According to DLPNO-CCSD(T)/CBS//B3LYP-D4 plus ωB97M-V/SMD solvation, the aqueous reaction Si(CH₃)₂(OH)-OH + H2O (Si–O cleavage, low-k organosilicate cluster model) (3 additional explicit water molecules, pure water, associative mechanism) (remark: this method missed its lab check; in ωB97M-V/SMD it lies below a neighboring minimum, so is no barrier from that side) has a TS2 free energy referenced to the free reactants (H-transfer step, T = 25 °C) of 129.7 kJ mol⁻¹ and a TS3 free energy referenced to the free reactants (H transfer, 25 °C) of 133.6 kJ mol⁻¹. According to PBE0-D3(BJ)/SMD//B3LYP-D4, HF₂⁻-induced Si–Si cleavage of SiH₂(SiH₃)-SiH₃ in water (cluster model for Si) (explicit solvation by 6 further H2O, 1 mol dm⁻³ etchant, by an associative mechanism) (remark: this method missed its lab check; no saddle was found, so a constrained structure stands in for it) has a Gibbs free energy of TS2 (Si–Si cleavage and H transfer) relative to the separated reactants at 25 °C of 115.8 kJ mol⁻¹ and a TS3 free energy relative to the reactants at infinite separation (Si-F bond-forming step with H transfer, T = 25 °C) of 118.3 kJ mol⁻¹. According to r²SCAN-D4/SMD//B3LYP-D4, the aqueous HF + H₃PO₄ etch step that breaks the Si-O bond of the SiO₂ model cluster Si(OH)F₂-OSi(OH)₃ (associative route in 1 M pre-associated etchant with 3 extra explicit solvent waters) (remark: this method missed its lab check; in ωB97M-V/SMD it lies below a neighboring minimum, so is no barrier from that side) has a TS2 free energy referenced to the free reactants (H-transfer step, T = 25 °C) of 21.7 kJ mol⁻¹. At the LC-ωPBE-D3(BJ)/SMD//B3LYP-D4 level, the aqueous cleavage of the Al-O bond of Al(OH)2(H2O)-OSi(OH)3 (a cluster model of a silicate of Al) by acetic acid (explicit solvation by 3 further H2O, 1 mol dm⁻³ etchant, mechanism in which the metal first coordinates the new ligand) (remark: this method missed its lab check; in ωB97M-V/SMD it lies below a neighboring minimum, so is no barrier from that side; includes the metal's uptake of water; the metal may hold too few waters; forms with a further bridge, which can be much lower, were left out) shows a TS2 free energy referenced to the free reactants (H-transfer step, T = 25 °C) of -7.3 kJ mol⁻¹.